Simulation summary

## Pb$_6$S$_5$Te in #12, (1 0 0) surface, film thickness 10.4 Å
DFT (r2SCAN) results
ionization energy: 4.23 eV

## CdMg$_4$Te$_5$ in #160, (11-20) surface, film thickness 6.8 Å
DFT (r2SCAN) results
ionization energy: 5.84 eV

## Fe$_2$GeO$_5$ in #63, (0 0 1) surface, film thickness 14.2 Å
hybrid DFT (HSE06) results
ionization energy: 7.88 eV

## NaMg2AlSe4 in I-42m, (100) surface, 6.3 Å film
BLYP+D3 results
ionization energy: 4.88 eV

## zinc diarsenide in #96, (0 0 1) surface, film thickness 9.7 Å
DFT-LDA results
ionization energy: 4.97 eV

## ZnMg$_4$Se$_5$ in #160, (11-20) surface, film thickness 6.2 Å
DFT-LDA results
ionization energy: 6.01 eV

## yttrium orthotantalate in #31, (1 0 0) surface, film thickness 10.6 Å
DFT (r2SCAN) results
remark: doubtful: the cells may differ in a second way, such as a distortion that only some of them made, so their differences needn't come from the stated change
ionization energy: 5.94 eV

## CaWO4 in I41/a, (101) surface, 14.2 Å film
hybrid DFT (HSE06) results
ionization energy: 7.27 eV

## Sb$_2$STe$_2$ in #10, 2D sheet, 2 monolayers
HSE06+D3 results
ionization energy: 5.26 eV

## dilead trioxide, slab cut parallel to the (001) plane, slab thickness of about 9 Å
HISS results
ionization energy: 6.01 eV

## Zn$_2$Cd$_2$KAs$_3$ in #166, (11-20) surface, film thickness 10.5 Å
DFT (r2SCAN) results
ionization energy: 4.16 eV

## PbMgSSe in #187, (11-20) surface, film thickness 3.9 Å
DFT (PBEsol) results
ionization energy: 5.42 eV

## lanthanum diarsenide in #14, (0 0 1) surface, film thickness 20.3 Å
hybrid DFT (HSE06) results
ionization energy: 3.80 eV

## Ni$_2$MnS$_6$ in #12, 2D sheet, 1-layer
HISS results
ionization energy: 6.20 eV

## HgPb$_2$S$_3$ in #12, (1 0 0) surface, film thickness 18.0 Å
SCAN+rVV10 results
ionization energy: 4.66 eV

## Hf$_5$S$_7$Se$_3$ in #8, 2D sheet, 1-layer
DFT (PBEsol) results
ionization energy: 6.00 eV

## Zn$_3$MgO$_4$, slab cut parallel to the (100) plane, slab thickness of about 11 Å
HSE12 results
ionization energy: 5.91 eV

## ZnCdO$_2$ in #33, (0 1 0) surface, film thickness 13.7 Å
HSEsol results
ionization energy: 6.67 eV

## Li2TlAsS4 in I-42m, (100) surface, 13.2 Å film
DFT (PBEsol) results
ionization energy: 5.94 eV

## MgSb$_2$F$_8$ in #12, 2D sheet, 2 monolayers
N12-SX results
ionization energy: 7.41 eV

## Ag$_2$MgTeSe$_4$ in #74, (1 1 0) surface, film thickness 5.6 Å
DFT (PBEsol) results
ionization energy: 5.01 eV

## BaLaNiRuO6 in I-4, (100) surface, 8.3 Å film
hybrid DFT (HSE06) results
ionization energy: 6.24 eV

## Pb$_3$Mg$_2$S$_4$Se in #166, (11-20) surface, film thickness 6.0 Å
DFT (PBEsol) results
ionization energy: 4.58 eV

## SnMgPAs in #9, (0 1 0) surface, film thickness 8.5 Å
DFT (r2SCAN) results
ionization energy: 5.56 eV